Computed values

HISS predicts that O vacancy in the vicinity of the a-In$_{2}$O$_{3}$/a-HfO$_{2}$ interface (5.0 Å into the amorphous In2O3 from interface 1, at a site bonded to 4 In) (remark: one site in one model; shallow levels aren't counted; the defect moves or rebonds away from this site; a lower structure may be missing) has a lowest-formation-energy charge state across the whole amorphous In$_{2}$O$_{3}$ band gap of 2 e.